Calculated properties

| crystal | symmetry | system | method | remark | result |
|---|---|---|---|---|---|
| diamond-cubic Ge | Fd-3m | Cr on Ge's site, neutral, 2 unpaired electrons | PBEsol (partly with r2SCAN force constants) + T-matrix | not checked against measurements; leaves out scattering by the defect's spin or reorientation; from a small supercell, whose images affect the defect strongly; the host's gap nearly or wholly closes in this functional; sensitive to a small gap between the defect's levels | frequency of the lowest phonon-scattering resonance, sharp or broad, determined from scattering phase shifts 1.9 THz |
| adsorbed CH₃NC(CH₃)NCH₂ on Ni–Si-terminated NiSi(010) (lattice constants ordered b < a < c) | - | - | rev-vdW-DF2 | - | shortest C-Si distance (adsorbate C, surface Si) 1.98 Å; shortest N-Si distance (adsorbate N, surface Si) 1.84 Å; maximum C–N bond distance in the adsorbate 1.48 Å; adsorbate C–C bond length 1.50 Å |
| Ti₂AlN | P6₃/mmc | Zn_Al | r2SCAN meta-GGA | not checked against measurements | dissolution energy of Zn with elemental bulk Zn and Al as reference states 0.58 eV |
| clean Co(0001) surface after uptake of 6.3 Cl atoms/nm² | - | reaction Cl(g) → Cl(surface), cell area 0.63 nm² | rev-vdW-DF2//r2SCAN+rVV10 | r2SCAN+rVV10 missed its lab check | average ΔE of reaction over the coverage range from zero to the present coverage -3.77 eV |
| bare Mo(110) | - | ordered monolayer of C6H6O (R-OH → RO* + ½ H2, R = phenyl), 4.77 molecules per nm², 2 per cell | r2SCAN+rVV10 on rev-vdW-DF2 geometries | this kind of calculation missed its lab check; such changes were mostly too negative | WF shift vs. uncoated substrate -1.60 eV |
| TaC | Fm-3m | He trapped at a vacancy of Ta, He next to 6 C | PBEsol on rescaled r2SCAN geometries | not checked against measurements | binding energy Eb between the vacancy and the He interstitial (zero-point vibrations omitted, positive if binding is favourable) 5.02 eV; energy released when the vacancy captures an interstitial He atom (positive if exothermic, with r²SCAN zero-point correction) 5.05 eV |
| amorphous indium gallium zinc oxide with an atomic ratio of In:Ga:Zn = 3:2:1 | - | Ga atom (with a share of the trapped electrons; neighbours O at 1.88, 1.91 and 1.98 Å; nearest metal In at 2.63 Å; 1.59 Å from the defect) at an O vacancy holding one H (charge -1; as H on metal; the missing O was bonded to 2 In, 1 Ga and 1 Zn; nearest metals Ga at 1.6 Å, In at 2.1 Å, In at 2.2 Å, Zn at 2.9 Å and Zn at 3.0 Å) | LAK on r2SCAN geometries | such values missed their lab check; a learned potential made the glass; it may ionize in a larger cell; metals trap two of the electrons, and in HSE06 such forms are almost never as stable as charge +1 | C_Q(⁷¹Ga) 20.3 MHz; EFG tensor asymmetry 0.84 |
| ZnTe | F-43m | in tension along [100], other stresses relaxed | DFT (PBEsol) | past the first instability in r2SCAN | tensile Cauchy stress σ at a strain of 30% 14.2 GPa; tensile Cauchy stress σ at a strain of 32.5% 14.9 GPa; tensile Cauchy stress σ at a strain of 35% 15.4 GPa; tensile Cauchy stress σ at a strain of 37.5% 15.5 GPa; tensile Cauchy stress σ at a strain of 40% 15.3 GPa; tensile Cauchy stress σ at a strain of 42.5% 14.6 GPa |
| α-cristobalite SiO2(101) with 4.9 single silanols per nm² | - | band of the symmetric C-H stretch of CH3 bonded to N (4 modes per cell) at the reacting site after the step Hf-O-H* + SiH(NMe2)3 → Hf-O-SiH(NMe2)2* + HNMe2 (earlier: HfCl4 binds at O-H and loses Cl as HCl, then H2O replaces the grafted group's Cl with OH, releasing HCl (three times)), 1.6 nm² cell | DFT (PBEsol) | such values missed their lab check in r2SCAN+rVV10; the product may have lower forms | harmonic band position averaged over modes with intensities as weights 2904 cm⁻¹ |
| CHOH* on Ru(0001) bearing 3.1 pre-adsorbed N,N′-dimethylacetamidinate (Me-amd) ligands per nm² | - | 1.59 nm² cell, Me-amd: N,N'-dimethylacetamidinate | RPBE//rev-vdW-DF2 | the same calculation in rev-vdW-DF2 missed its lab check on clean surfaces; an adsorbed state may be short-lived | energy of formation from CH₄(g), H₂O(g) and H₂(g) 2.81 eV |
| β-Si₃N₄(0001) surface with 6.0 NH₂/nm² and 6.0 NH/nm² | - | reaction N-H* + SiHCl3 → N-SiHCl2* + HCl (first ligand exchange), surface supercell of 1.50 nm² | transition-state theory on HSE06-D3(BJ)//r2SCAN+rVV10 | r2SCAN+rVV10 missed its lab check on barriers; a lower path may exist | log10[k(100 °C)/s⁻¹], starting from the adsorbed state 8.9; log10[k(200 °C)/s⁻¹], starting from the adsorbed state 9.6; log10[k(300 °C)/s⁻¹], starting from the adsorbed state 10.0; log10[k(400 °C)/s⁻¹], starting from the adsorbed state 10.3 |
| amorphous In-Ga-O with In:Ga = 1:1 | - | O atom (bonded to 3 Ga; 3.45 Å from the defect) at an O vacancy (charge +2; the missing O was bonded to 1 In and 2 Ga; nearest metals In at 2.2 Å, Ga at 2.4 Å, Ga at 2.8 Å, In at 2.9 Å and In at 3.4 Å) | HSE06 on r2SCAN geometries | such values missed their lab check; a learned potential made the glass; includes a lasting rearrangement of the glass | NQCC C_Q for ¹⁷O 4.68 MHz |
| bare Pt(111) surface | - | reaction WCl5 → WCl4* + Cl* (dissociative adsorption), surface supercell of 1.07 nm² | r2SCAN+rVV10 | not checked against measurements; its electronic state is in doubt | adsorption energy of the reactant before it reacts (negative values mean binding) -2.95 eV; reaction energy from separated reactants to product -3.39 eV; product energy referenced to the separated reactants, at the energetically preferred site found -3.44 eV |
| hydroxylated α-Al2O3(0001), with 15.3 bridging OH per nm² | - | reaction O-H* + BEt3 → O-BEt2* + C2H6 (first ligand exchange), 1.37 nm² cell | HSE06-D3(BJ)//r2SCAN+rVV10 | r2SCAN+rVV10 missed its lab check on barriers; a higher saddle may lie on the way; other bonds change too | E(TS) − E(adsorbed reactants) 1.63 eV; energy of the activated complex with the isolated reactants taken as zero 0.79 eV; reverse activation energy relative to the adsorbed products 2.40 eV; overall ΔE‡ including the desorption step (greatest rise from any state to any that follows it) 1.63 eV |
| Si(100)-(2×1) with the dangling bond of each dimer atom saturated by H | - | band of the bend of CH bonded to two C (the 3rd highest in wavenumber of 9 such; 2 modes per cell) at the reacting site after the step Si-H* + SiPh(OMe)3 → Si-SiPh(OMe)2* + MeOH, simulation cell of 1.2 nm² | r2SCAN+rVV10 | the product may have lower forms | harmonic band position averaged over modes with intensities as weights 1194 cm⁻¹; harmonic frequency with H replaced by D 874 cm⁻¹ |
| 4H-SiC | P63mc | As on Si's site next to Ti on Si's site, 4H polytype, charge 0, spin 1/2, on the hexagonal site of Si and the quasi-cubic site of Si, about Cs symmetry, nucleus: C with 3 Si at 1.89 to 1.91 Å and 1 As at 1.94 Å, 4.96 Å from the atom with the most spin | r2SCAN on HSE06 geometries | - | net unpaired spin inside the atomic Voronoi polyhedron 0.024 electrons |
| gallium nitride | - | Be_Ga-As_N pair, charge-state-specific ground-state geometry | r2SCAN meta-GGA | not checked against measurements | (+/0) defect level above the top of the valence band 0.10 eV; pressure derivative of the (+1/0) level position above the valence-band maximum 1 meV/GPa; pressure coefficient of the depth of the (+1/0) charge transition level below the conduction band edge 34 meV/GPa |
| layer of H adatoms on Si/Ti-terminated TiSi(210) | - | axes b < c < a, 10.3 H atoms/nm² | r2SCAN+rVV10 on rescaled rev-vdW-DF2 geometries | the same calculation in rev-vdW-DF2 missed its lab check on pure metals | average adsorption energy per hydrogen atom relative to ½ H₂(g), exothermic adsorption negative -0.14 eV |
| reaction SiClCH₂CHCH₂* → SiCH₂CHCH₂* + Cl* on CoSi₂(110) | - | - | non-spin-polarized r2SCAN+rVV10//rev-vdW-DF2 | the same calculation in rev-vdW-DF2 missed its lab check; these minima needn't be the lowest | forward activation energy from the local minimum immediately preceding the transition state 0.344 eV; ETS − E(local minimum just after the TS) 0.630 eV |
| monoclinic gallium oxide | - | Si_Ga-Ca_Ga pair, charge +1, spin 1/2, on the Ga site with 4 O at a mean 1.84 Å and the Ga site with 6 O at a mean 2.00 Å, about C1 symmetry, nucleus: O with 3 Ga at 1.84 to 1.96 Å, 2.84 Å from the atom with the most spin | HSE06 hybrid DFT | - | ¹⁷O principal hyperfine coupling constant (smallest in magnitude) -1.16 MHz; ¹⁷O A-tensor eigenvalue of intermediate magnitude -1.38 MHz; ¹⁷O HFC principal value Aii (greatest in magnitude) -25.3 MHz; core-polarization contribution to the ¹⁷O isotropic hyperfine coupling constant 6.55 MHz |
| MgZnO₂:Zr (space group Pmc2₁) with Zr substituting 12.5% of Zn, [Zr_Zn] = 2.6×10²¹ cm⁻³ | - | ordered-alloy model without spin-orbit coupling, periodic arrangement of neutral dopant atoms, undoped bulk r2SCAN cell dimensions | r2SCAN meta-GGA | not checked against measurements; the host is distorted throughout the cell; the valence band edge is ill-defined | doping shift ΔEv of the lowest-energy component of the split VB edge -0.491 eV; share of the valence-band-edge spectral weight in the lowest split level 13 %; dopant-induced energy shift of the second-lowest-lying state split from the valence-band edge -0.067 eV; spectral weight of the second-lowest sublevel of the split valence band edge 44 % |
| AlN(0001) with 0.75 ML OH and 0.25 ML H₂O together capping every top Al atom | - | C atom (bonded to 3 H and N; one of 8 alike) of intact adsorbed Hf(NMe2)4, coverage 1.00 × 10¹⁴ cm⁻² | r2SCAN ΔSCF on r2SCAN+rVV10 geometries | not checked against measurements; the slab has an unscreened polarization field; the surface is metastable, as it has a lower form; at best metastable, as a reacted form is lower | C 1s CLS referenced to C bonded to 3 H and N in free Hf(NMe2)4, average of 8 like atoms -0.64 eV; initial-state part of the C 1s shift relative to C bonded to 3 H and N in gaseous Hf(NMe2)4, a mean over 8 such atoms 0.31 eV; ΔEFS(C 1s) vs. ⟨C(3 H, N)⟩ over 8 atoms in Hf(NMe2)4(g) -0.95 eV |
| Al(CH₃)₂Cl* → Al(CH₃)₂* + Cl* on Al/Ni-terminated NiAl(110) with 3.0 (EtCp) per nm² already adsorbed | - | A = 1.64 nm² | harmonic transition-state theory on rev-vdW-DF2 | this method missed its lab check on clean surfaces' barriers; getting through the layer probably has a higher barrier; may be too fast, as any rise to the separated fragments isn't counted | base-10 logarithm of the reaction probability per incident gas molecule at 300 °C, if not blocked by the layer -8.5 |
| CuO (111) surface, no adsorbates | - | top Cu atom (originally bonded to 3 O) carrying 2 Cl (the surface has 2 H on its O atoms), cell area 1.39 nm² | r2SCAN+rVV10 | a state may be metastable; r2SCAN+rVV10 distorts this crystal's cell | q_Bader(Cu) 1.09 e; Σq_Bader over the ligands -1.17 e; Cu atom outward displacement 0.26 Å; smallest bond length linking the copper atom to the surface 1.93 Å; number of remaining Cu–surface bonds 3 |
| SiO₂ on InGaZnO₄ (both amorphous) | - | Zn atom (bonded to 4 O at 1.92 to 2.07 Å; 2.4 Å from the defect's centre; 6.1 Å into the amorphous InGaZnO4 from the other interface) at an O vacancy with added H (charge +3; 6.3 Å into the amorphous InGaZnO4 from the interface) in a stack | r2SCAN ΔSCF on HSE06 geometries | atoms' shifts narrowly missed their lab check; one small model of the interface; includes a wider rearrangement of the stack; an unsure alignment; atoms move off their sites; the passivant doesn't stay bonded at the defect | Zn 2p core-level shift with respect to the mean binding energy in the interior of a-InGaZnO₄ without the defect 0.60 eV |
| reaction TiF* + H* → Ti* + HF* on Si/Ti-terminated Ti₅Si₃(0001) | - | - | optB88-vdW//rev-vdW-DF2 | the same calculation in rev-vdW-DF2 missed its lab check; the program warned about an electronic state | activation energy relative to the separately adsorbed reactants 3.20 eV |
| bixbyite In2O3 | Ia-3 | Zn on In's site next to Zr on In's site, in its lowest form at each charge | HSEsol | the pair may not be bound; the supercell may bias an open shell's anisotropy; not checked against measurements | P_min (q = +2, EF at VBM), lowest principal value of the elastic dipole tensor Pij (P > 0 for expansion) -4.4 eV; P2 (principal elastic dipole components ordered P1 ≤ P2 ≤ P3, positive = expansive), q = +2, EF = E_VBM -2.8 eV; most positive principal value of the elastic dipole tensor for charge state +2, Fermi level pinned at the VBM (positive for an expansive defect) 2.1 eV |
| (In + W)-doped rutile TiO₂ (16-f.u. cell, Ti sites substituted with 2 In and 1 W) | - | most stable of the configurations tested, unstressed P1 structure, axes as in ideal rutile with a ≤ b | DFT-LDA | the same calculation in PBEsol on the r2SCAN+rVV10 structure missed its lab check; the rutile cell can't hold a distortion that may lower it | ion-clamped dielectric constant in the a direction 6.79; ε∞ along b 6.81; optical-frequency dielectric constant for E ∥ c 7.86 |
| tantalum | Im3̄m | Ge_Ta at a ⟨100⟩-type edge dislocation, ⟨100⟩(011) slip system, dislocation line along ⟨011⟩, one defect every 9.3 Å along the dislocation | DFT (PBEsol) | - | nearest-neighbor distance of Ge at the dislocation core 2.64 Å; Löwdin charge on Ge at the dislocation core -0.41 e; distance from the dislocation core center to the most stable site 1.3 Å; percentage excess in Voronoi volume at its preferred site in the pristine core -9.6 % |
| amorphous phase of Nb₂O₅ | - | one H2O molecule, at one cell's bottleneck, in a ring of 5 Nb and 5 O atoms, centred 1.65 Å from the nearest atom of the undisturbed glass, closest contact H to O 2.17 Å | transition-state theory on r2SCAN+rVV10 | not checked against measurements; a learned potential made the glass; bonds of the glass change; may hold only below about 10^-8 Pa; for the intact gas, which may also react with the glass; one of the path's saddles is unconfirmed, so the barrier may be too low; a lower path may be missing; uncertain by an order of magnitude or more; a real film may be far more permeable | cell-specific log10 permeability (mol/(m s Pa), dilute gas, T = 25 °C) -23.9 |
| aqueous oxidation of the Si-H bond of SiH2(CH3)-H (a cluster model of hydrogen-rich SiC or SiCO) by peracetic acid | - | stepwise oxidation mechanism, 3 additional explicit waters, etchant concentration 1 mol/L | ωB97M-V/SMD//B3LYP-D4 | this method missed its lab check | electronic energy of the reactant complex relative to the isolated reactants -20.9 kJ mol⁻¹; ΔE_elec of TS1 (Si-O formation) vs. separated reactants 74.8 kJ mol⁻¹; ΔEel(separated reactants → intermediate adduct) 65.1 kJ mol⁻¹; relative electronic energy of TS2 (H-O forming, Si-H breaking, O-O breaking, H transfer) vs. separated reactants 102.0 kJ mol⁻¹; electronic energy of the product complex relative to the isolated reactants -468.3 kJ mol⁻¹ |
| ZrSSe-on-SnS₂ bilayer, with the ZrSSe layer ordered S-Zr-Se upward, going from AbC AbC to AbC BcA stacking by sliding | - | sites labeled bottom to top, uppercase for anions and lowercase for cations, strained to the same lattice parameter | r2SCAN+rVV10 | not checked against measurements | interlayer binding energy, AbC AbC stacking 16.40 meV/Å^2; energy barrier for sliding out of AbC AbC stacking 22.00 meV per unit cell; sliding energy barrier per unit area, starting from AbC AbC stacking 1.864 meV/Å^2; barrier for layer sliding away from the AbC BcA registry 7.75 meV per unit cell; peak shear stress τ_max, sliding from the AbC AbC stacking 387 MPa |